Computed values

a (100)-oriented SrMgGe surface (Pnma, No. 62) (t_film = 7.8 Å) was studied in SCAN, where its electron affinity equals 3.33 eV.
Within DFT-LDA, a Rh-for-Ir substitution (13-fold site) in Ir3Si (I4/mcm, No. 140) (dopant: Rh, 4.17%) is found to have a density of states within about 0.4 eV of the Fermi level of 0.624 states/eV per atom.
BaIr2PdGa4 (R-3m) was studied in DFT (PBEsol), where its energy of formation equals -0.52 eV/atom.
Within WC, a F-for-O substitution (site 2 of 2) in 9R-barium ruthenate (R-3m, No. 166) (site fraction 1/18) is found to have a density of states within about 0.4 eV of the Fermi level of 0.562 states/eV per atom.
Within hybrid DFT (HSE06), YbPtGe (Pnma, No. 62) is found to have a density of states within about 0.4 eV of the Fermi level of 0.483 states/eV per atom.
LiCuAg3Zn4 (Imm2, No. 44) was studied in DFT (r2SCAN), where its volume equals 14.7 Å³/atom.
A neutral Se vacancy (site 2 of 2) in Sc2Se3 (C2/c) (30-atom cell) was studied in DD-r2SCANH (remark: doubtful: the moment doesn't fit the electron count, so bands are partly filled on this k-mesh), where its calculated widest gap near the Fermi level equals 0.886 eV, its calculated gap between filled and empty levels equals 0.000 eV, its net spin moment of the cell equals 1 μB and its largest spin moment on one atom equals 0.112 μB. Experimentally, undoped Sc2Se3 (Fddd) has a band gap of 2.13 eV.
Eu2CoRu3Si4 (C222, No. 21) was studied in DFT (r2SCAN), where its volume equals 16.9 Å³/atom.